{"compound": "Pd1 Si6 Sr2 Zn1", "space_group": "Cm, monoclinic", "system": "at 20 GPa", "method": "GGA-PBEsol", "density of states within about 0.2 eV of the Fermi level [states/eV per atom]": 0.218}
{"compound": "MgHfSi2O7", "space_group": "C2", "method": "GGA-PBE", "mean electron effective mass [m_e]": 0.62}